Simulation summary

* amorphous SiO2 with 4.1 OH per nm², band of the Si-O stretch of O bonded to Hf and Si (one mode per cell) at the reacting site after the step O-H* + O-Hf(OMe)3* → (O)2Hf(OMe)2* + MeOH (earlier: Hf(OMe)4 monomer binds at O-H and loses OMe as MeOH), 1.5 nm² cell: GGA-PBEsol (remark: one small patch, and a learned potential made the glass; the product may have lower forms) average bond length for the stretching mode 1.603 Å
* vanadium disilicide (VSi2) (P6222), brittle cleavage parallel to the (10-11) crystallographic plane, C40 structure, a corrugated cut whose sides interlock by 0.03 Å, with Si outermost on both sides: r²SCAN (remark: not checked against measurements; r2SCAN probably overstates the clean faces' magnetism; this cut was chosen for its relaxed work, and a flat one may break fewer bonds) sum of the unrelaxed surface energies of the two cleavage faces (γ1 + γ2) 4.95 J m⁻², peak tensile stress in unrelaxed cleavage 35.9 GPa, opening displacement at peak traction 0.6 Å, unrelaxed work of separation per bond broken 0.52 eV
* Ru(0001)-(2×2)-O (hcp hollow, 1/4 ML), band of the Ru-C stretch of CH3 bonded to Ru (one mode per cell) at the reacting site after the step Pt(MeCp)Me3 → Pt(MeCp)Me2* + Me*, 1.0 nm² cell: GGA-PBEsol (remark: the product may have lower forms) average bond length for the stretching mode 2.119 Å
* Ge(100)-2×1 with the dangling bond of every dimer atom saturated by one H, etch step (*Ge)2(*GeH)Ge• + SF4(g) → (*Ge)2(*GeH)GeF + SF3(g) (the dangling bond taking F from SF4), 1.28 nm² cell: transition-state theory on HSE06-D3(BJ)//r²SCAN+rVV10 with a ωB97M-V cluster correction (remark: r2SCAN+rVV10 missed its lab check on barriers; semilocal DFT tends to lower or remove radicals' barriers) log10(r/s⁻¹) for barrier crossing per vacant site from the gas at 1 Torr and 25 °C -4.4, log10(r/s⁻¹) for barrier crossing per vacant site from the gas at 1 Torr and 250 °C -1.7, log10(r/s⁻¹) for barrier crossing per vacant site from the gas at 1 Torr and 600 °C 0.0, common logarithm of the rate coefficient in s⁻¹ for crossing the barrier from the adsorbed state at 25 °C 4.2, common logarithm of the rate coefficient in s⁻¹ for crossing the barrier from the adsorbed state at 250 °C 7.9
* Ni2Al3 (P-3m1), N randomly substituted for Ni, 6.0 per 100 lattice sites, or 15% of the Ni sites, atoms at rest, averaged over directions: PBEsol + Kubo-Greenwood (remark: many defects may have changed form on relaxing) ρ0 117 μΩ·cm, residual electrical resistivity normalized by defect concentration 20 μΩ cm per % of sites
* bare rutile SnO2(110), etch step *OH + *OH → *O + H2O(g) (H2O forming from OH and a neighbouring OH; once the site has reacted with 2 HCl), 1.29 nm² cell: rev-vdW-DF2//r²SCAN+rVV10 (remark: not checked against measurements; other bonds change too; sensitive to the slab's thickness; the initial surface may have a lower form) reaction energy (to the separated products, at the best site found) 2.14 eV
* aqueous cleavage of the Si-C bond of Si(OH)2-CH2 in the ring Si(OH)2CH2(SiH2CH2)2 (a cluster model of SiC or SiCO) by HF, 3 further explicit waters, etchant at 1 mol/L, associative path: r²SCAN-D4/SMD//B3LYP-D4 (remark: this method missed its lab check; the change with temperature is unreliable; a lower path may exist) log10 k (Eyring, per bond, k in s⁻¹, 80 °C, 1 M etchant) -11.9
* pristine rutile TiO2(110) after adsorption of 3.5 HBr/nm², 1.15 nm² cell: rev-vdW-DF2//r²SCAN+rVV10 (remark: a rebuilt layer, which a real surface needn't reach; sensitive to the slab's thickness) ΔE_vac vs. the unmodified surface (referenced to the potential deep in the slab) 0.43 eV